Calculated properties

compound; symmetry; system; functional; remark; result
Bi2PbSnO6; R-3; -; LAK; doubtful: it includes the strain energy of another functional's geometry; formation energy -1.5 eV per atom
CdGeBr6; -; freestanding sheet; WC; -; electron affinity 5.4 eV
InGaAl2O6; Cm; -; HSE06@PBE; -; calculated smallest direct gap 4.632 eV
LiAlC; P63/mmc; -; PBEsol; -; hole mass (harmonic mean over directions) 0.608 m_e
CuCNSe; R3m; -; r2SCAN; -; calculated band gap 2.2 eV
MgCd2Zn2Te5; Imm2; -; PET-OMAD-S (machine-learned potential); -; volume 31 Å³ per atom
HfWN; Cm; keeping the TiWN lattice; r2SCAN; -; calculated band gap 0.0 eV
CoCu; Pm-3m; -; MACE-MPA-0 (machine-learned potential); -; energy relative to the P-6m2 structure 136.8 meV/atom